Computed values

Calculations on Al4NiCo2Mn (#65) (71% unlike-species pairs, Cmmm ordering) with WC yield a net magnetic moment of 0.12 μB per atom.
With DFT (PBE), we obtain for AuLi2KO2 (#107) (+1% uniaxial deformation along [110]) a lattice constant a of 3.949 Å, a lattice constant c of 11.57 Å, a density of 5.191 g/cm³, a mean distance to the nearest neighbour of 2.125 Å, a shortest distance from O to its first shell of neighbours of 2.018 Å and a longest distance from O to its first shell of neighbours of 2.307 Å.
With PBE+D3(BJ), we obtain for Al4B4N4As3P (#187) ((0001) in-plane biaxial strain of +1.5%) a strain normal to the (0001) plane of -0.203 %.
With HSE03, we obtain for SnGeSi2O8 (#65) a theoretical smallest direct gap of 3.760 eV.
Calculations on a sheet of CuAlI4 (+0.5% biaxial strain in its plane) with PBE+D3(BJ) yield an energy relative to the unstrained cell of 0.208 meV/atom and a mean in-plane stress, positive in tension of 0.235 N/m.
With r2SCAN meta-GGA, we obtain for Ba2TiZrO6 (P4/mmm) (-1% uniaxial strain along [100]) an energy relative to the unstrained cell of 1.190 meV/atom and a uniaxial stress, positive in tension of -2.771 GPa.
With DFT-LDA, we obtain for Fe3Co4PtPd4 (Pmm2) (on the lattice of Fe3Co4PtNi4) a theoretical band gap of 0.00 eV.
With GFN1-xTB (tight binding), we obtain for CuPt-ordered In2PAs (#160) (remark: without LO-TO splitting) a highest zone-center phonon frequency of 327 cm⁻¹.
Calculations on Sb4SSe3I4 (#6) with PBE+D3(BJ) yield a hole mass (harmonic mean over directions) of 1.020 m_e.
With LAK, we obtain for MgCaTe4 (#14) a formation energy of -0.87 eV per atom.
With MACE-MPA-0 (machine-learned potential), we obtain for Zr3HfO8 (#115) (-2.4% uniaxial deformation along [001]) an energy relative to the unstrained cell of 5.994 meV/atom and a uniaxial stress, positive in tension of -7.134 GPa.
With DFT (PBE), we obtain for SnSiO4 (Cmmm) (+2.4% biaxial strain in the (010) plane) a volume of 10.7 Å³ per atom.
Calculations on CuNaH2S2 (#49) with r2SCAN meta-GGA yield a mean electron effective mass of 0.42 electron masses.
With DFT (PBE), we obtain for AgNaCl2 (#156) a density of 2.909 g/cm³, a mean distance to the nearest neighbour of 2.640 Å, a lattice constant a of 4.415 Å, a lattice constant c of 6.821 Å and a mean distance from the Ag site to its 4 nearest neighbours of 2.640 Å.
With r2SCAN meta-GGA, we obtain for ScGaO3 (#160) a mean electron effective mass of 0.30 electron masses.
Calculations on MoWO6 (#11) (33% unlike-species pairs, P21/m ordering) with PET-MAD-S 1.6 (machine-learned potential) (remark: doubtful: it includes the strain energy of another functional's geometry) yield an energy relative to the P21/m order with 0% unlike pairs of 0.321 meV/atom.